Computed values

A15 trivanadium silicide was studied in PBEsol, where its net spin moment equals 0.00 μB/atom.
Within r²SCAN, with independent particles, AlZr4N3 (P6_3/mmc) is found to have an extinction coefficient κ of the film at a wavelength of 365 nm of 2.09 and a Re(ñ) of the film at 365 nm of 1.49.